- tetragonal Ge1 La4 Sb2 (I4̄2d, no. 122): r2SCAN+rVV10 mean La Bader volume 25.4 Å^3, mean Ge Bader volume 36.0 Å^3, mean Sb Bader volume 41.1 Å^3
- La4Te3S (R-3m): r2SCAN+rVV10 mean La Bader volume 24.4 Å^3, mean Te Bader volume 41.8 Å^3, mean S Bader volume 29.1 Å^3
- NiPdCu2 (Pmmn): r2SCAN mean Ni Bader volume 11.2 Å^3, mean Pd Bader volume 15.4 Å^3, mean Cu Bader volume 11.1 Å^3
- monoclinic Mn1 Pt6 Ru1 (C2/m, no. 12): r2SCAN mean Mn Bader volume 9.6 Å^3, mean Ru Bader volume 13.2 Å^3, mean Pt Bader volume 16.2 Å^3
- hexagonal Cs1 S4 Tl1 Y2 (P6̄m2, no. 187): r2SCAN+rVV10 mean Cs Bader volume 34.4 Å^3, mean Tl Bader volume 29.8 Å^3, mean Y Bader volume 14.6 Å^3, mean S Bader volume 30.9 Å^3
- rhombohedral Ba3 Na1 Nb1 S6 (R3̄c, no. 167): r2SCAN+rVV10 mean Na Bader volume 9.5 Å^3, mean Ba Bader volume 26.3 Å^3, mean Nb Bader volume 11.8 Å^3, mean S Bader volume 31.2 Å^3
- monoclinic Cu2 Ni1 O2 (C2/c, no. 15): r2SCAN mean Cu Bader volume 13.8 Å^3, mean Ni Bader volume 11.9 Å^3, mean O Bader volume 11.2 Å^3
- C2H6SeSCl2 (P21): r2SCAN+rVV10 mean C Bader volume 10.6 Å^3, mean H Bader volume 5.9 Å^3, mean Se Bader volume 25.0 Å^3, mean S Bader volume 19.7 Å^3, mean Cl Bader volume 31.9 Å^3